Simulation summary

With PET-OMAD-S+D3(BJ) (machine-learned potential), we obtain for the (11-20) surface of InGaPAs (P3m1) (6.2 Å film) a surface energy of 0.9 J m⁻².
Calculations on the (100) surface of LaCuOTe (P4/nmm) (6.3 Å film) with PET-OMAD-S (machine-learned potential) yield a surface energy of 0.6 J m⁻².
Calculations on Cd2BiSbGa2S8 (C2, no. 5) with PBE+D4 (remark: doubtful: it includes the strain energy of another functional's geometry) yield a mixing energy relative to CdBiGaS4 and CdSbGaS4 in the I-4 structure of 0.400 meV atom⁻¹.
Calculations on a neutral O interstitial in ScGe2SbTe5 (P3m1) (36-atom cell, from the pure elements) with LDA (remark: doubtful: it includes the strain energy of another functional's geometry) yield a formation energy of -2.7 eV.
With PBEsol, we obtain for C substituting for N in wurtzite GaN (P63mc) (under -0.75% of biaxial strain in the (0001) plane, 1 in 18) a substitution energy E_sub of 3.7 eV.
With AM05, we obtain for Ni4GeSi (Pmn2_1, no. 31) a mean density of states in a window of roughly ±0.4 eV centred on EF of 0.442 states/eV per atom.
Calculations on Ge4STe3 (Pm, no. 6) with PBEsol yield a directionally averaged hole effective mass (harmonic mean) of 0.167 m_e.
Calculations on a sheet of BN (Fmm2) (2 layers) with rev-vdW-DF2 yield a cleavage energy of 0.4 J m⁻².
Calculations on a neutral Te vacancy (site 1 of 4) in SnGe4STe4 (Cm) (30-atom cell, from the pure elements) with PBEsol (remark: doubtful: it includes the strain energy of another functional's geometry) yield a formation energy of 2.0 eV.
Calculations on the (0001) facet of NaMo3Se3 (P6_3/m, no. 176) (4.5 Å film) with PBE yield an EA of 4.2 eV.
With BLYP, we obtain for Sb-site Cd in a sheet of ScGe2SbSe5 (1 in 4) (remark: doubtful: it includes the strain energy of another functional's geometry) a substitution energy E_sub of -0.7 eV.
Calculations on Ti2MoWC2N2 (Pm) with r2SCAN yield a mean density of states in a window of roughly ±0.4 eV centred on EF of 0.174 states/eV per atom, a degree of spin polarisation around EF of -2.47 % and a largest local magnetic moment (spin contribution) of 0.751 μB.
With r2SCAN, we obtain for Bi2Sb2S3Te3 (Cm) (remark: doubtful: the gap is so narrow that the bands may be inverted) a CBM effective mass of 0.17 m_e.
Calculations on MgCd3O4 (Pm-3m, no. 221) with PBEsol yield a mass density of 7.136 g cm⁻³, a mean nearest-neighbour (NN) spacing of 2.313 Å, a lattice parameter a of 4.627 Å, a mean nearest-neighbour (NN) distance of magnesium for a coordination number of 6 of 2.313 Å and a mean nearest-neighbour (NN) distance of cadmium for a coordination number of 6 of 2.313 Å.
With PBE, we obtain for the (11-20) facet of TiSiC2 (P6_3mc, no. 186) (8.1 Å film) an E_vac − E_VBM of 4.3 eV.
Calculations on the (10-10) facet of NiAs-type AuSn (3.8 Å film) with PBEsol yield a work function Φ of 4.4 eV.